Simulation summary

LDA on r2SCAN+rVV10 geometries gives an isolated HfO2(111) slab of 5 cation planes built from the cubic P-43m phase (1 HF adsorbed on each surface per 44 Å² cell) (remark: not checked against measurements; the film left that phase as it relaxed, and what it became depends on the search) a slab energy in excess of the bulk crystal and free HF at 0 K, divided by the total area of both surfaces of 0.465 J m⁻² and an energy with respect to the bulk monoclinic (P21/c) phase and isolated HF at 0 K of 256.7 meV per cation.
PBEsol on r2SCAN+rVV10 geometries gives a free-standing (111) slab of polar orthorhombic (Pca21) ZrO2 with 5 cation layers (polar axis ∥ c, double-sided HCl adsorption at 1 per 46 Å² per face) (remark: not checked against measurements; includes the effect of the field from its faces' net charge; it may have no barrier to the lower form; only metastable) a slab energy in excess of the bulk crystal and free HCl at 0 K, divided by the total area of both surfaces of 0.749 J m⁻², an energy with respect to the bulk monoclinic (P21/c) phase and isolated HCl at 0 K of 266.2 meV per cation and an E_ads per HCl on the clean slab (negative if exothermic) of -1.549 eV.